1. 4H-SiC, Na-on-Si substitution, 4H polytype, quasi-cubic (k) Si site, neutral, 3 unpaired electrons: DFT (PBEsol) (remark: from a small supercell, whose images affect the defect strongly) on-site force constant of Na (softest direction) 6.6 eV/Å², on-site force constant of Na (intermediate direction) 7.8 eV/Å², on-site force constant of Na (stiffest direction) 7.9 eV/Å²
2. fluorinated α-Al2O3(1-102), with 8.2 terminal F and 8.2 bridging F per nm², etch step *AlF3 + *O + HF(g) + HF(g) → *AlF3-F + *O-H + HF(g) (HF splitting its H-F bond over AlF3 and O, with a second HF as the proton's relay), 1.22 nm² cell: rev-vdW-DF2//r2SCAN+rVV10 (remark: not checked against measurements; the surface is metastable, as it has a lower form) reaction energy (from the separated reactants to the separated products) -1.25 eV
3. vacuum-separated ZrO2 (011) slab containing 8 cation layers and constructed from the monoclinic structure (space group P21/c), with 3 × (O added as a peroxide) on each face per 38 Å² cell: r2SCAN+rVV10 (remark: not checked against measurements) effective coordination number in cation layer 1 (counted from the surface, mean of both faces) 7.3, effective coordination number in cation layer 2 (counted from the surface, mean of both faces) 7.1, effective coordination number in cation layer 3 (counted from the surface, mean of both faces) 6.7, effective coordination number in cation layer 4 (counted from the surface, mean of both faces) 6.6
4. reaction ring-C6* → chain-C6* on Ru/Si-terminated CsCl-type RuSi(110), chain-C6: a chain of bare carbon atoms, ring-C6: a ring of bare carbon atoms: harmonic transition-state theory on rev-vdW-DF2 (remark: this method missed its lab check on barriers) log10 of the backward rate constant in s⁻¹ (300 °C) -1.1
5. Si in Fd-3m, B_Si at the (111) intrinsic stacking fault, charge -1: HSE06 on r2SCAN geometries (VASP) (remark: not checked against measurements; may be wrong, to judge by measurements) segregation energy (on the site nearest the fault plane, negative if bound) 0.049 eV, segregation energy (on the lowest site near the fault, negative if bound) 0.001 eV
6. LaCu2Sn2 in P4/nmm, r2SCAN structure: DFT (PBEsol) mean Fermi velocity 6.47 ×10⁵ m/s
7. Mo in Im-3m, Ta on Mo's site next to a vacancy of Mo, in the lowest form on its migration path: DFT (PBEsol) (remark: a rival form or path lies close; this method missed its lab check) lowest principal value of the elastic dipole (positive if it expands the crystal) -6.7 eV, middle principal value of the elastic dipole (positive if it expands the crystal) -6.7 eV, highest principal value of the elastic dipole (positive if it expands the crystal) -6.4 eV
8. reaction of adsorbed SiN(CH3)2 with adsorbed H to form adsorbed HN(CH3)2 and adsorbed Si on Ni-terminated δ-Ni2Si(100) (unit cell with b < a < c): harmonic transition-state theory on RPBE//rev-vdW-DF2 (remark: the surface itself rearranges) log10 of the backward rate constant in s⁻¹ (300 °C, per site at unit coverages) -4.0